Within r²SCAN, a Sn-for-In substitution (SnIn) (next to 2 As and 2 P) in Ga$_3$In$_3$PAs$_5$ (Pm) (1 in 6) (remark: doubtful) is found to have a substitution energy E$_{sub}$ of 1.3 eV.
ZrLi$_2$O$_3$ (010) (Cmmm) (4.7 Å film) was studied in HSE, where its mean nearest-neighbour distance equals 2.095 angstrom, its distance between the top and bottom atomic planes of the slab equals 2.731 angstrom and its separation of the closest pair of atoms equals 2.095 angstrom.
A neutral Cu-on-Se antisite (CuSe) (3-fold site) in CuPt$_4$Se$_8$ (R$\bar{3}$m) (26-atom cell) was studied in r²SCAN, where its D(E) averaged from about 0.4 eV below to about 0.4 eV above E$_F$ equals 0.357 states/eV per atom.
Within GGA-PBEsol, Sn$_2$Ti$_3$N$_5$ (100) (C2/m) (5.0 Å film) is found to have an E$_{vac}$ − E$_F$ of 3.8 eV.
Within LAK, Be substituting for Al in C11b Cr2Al (I4/mmm) (1 in 9) (remark: doubtful: it includes the strain energy of another functional's geometry) is found to have a substitution energy E$_{sub}$ of 1.0 eV.
Within r2SCAN+rVV10, Ru$_2$Ti$_3$ (P4/mmm) is found to have a D(E) averaged from about 0.2 eV below to about 0.2 eV above E$_F$ of 0.565 states/eV per atom.
A neutral H interstitial defect (H$_{\mathrm{i}}$) in Pd$_8$Sc$_2$Te (P4/mmm) (33-atom cell, from the pure elements) was studied in r²SCAN, where its defect formation energy equals 0.1 eV.
Rh3Pd (P4/mmm) was studied in HISS, where its D(E) averaged from about 0.2 eV below to about 0.2 eV above E$_F$ equals 1.022 states/eV per atom and its mean Fermi velocity ⟨v$_F$⟩ equals 4.804 10⁵ m/s.
A neutral As-on-Al antisite (AsAl) (site 3 of 3) in Al$_3$Ga$_3$InAs$_7$ (R3m) (42-atom cell) was studied in LDA, where its calculated electronic gap between occupied and empty levels equals 0.000 eV.
An Al-for-Ru substitution (AlRu) in RuNi$_2$CaO$_6$ (R3) (1 in 4) was studied in PBEsol+DMFT, where its largest long-lived d-shell local moment in the paramagnetic state equals 2.438 μB and its maximum instantaneous local moment of a d shell equals 2.742 μB.
Within GGA-PBEsol, Rb$_3$BAs$_2$ (110) (C2/c) (19.5 Å film) is found to have a calculated minimum direct energy gap of 1.350 eV.
Within HISS, SnIn$_3$ (111) (Pm$\bar{3}$m) (13.6 Å film) (remark: doubtful: it includes the strain energy of another functional's geometry) is found to have a surface energy γ of 0.4 J m⁻².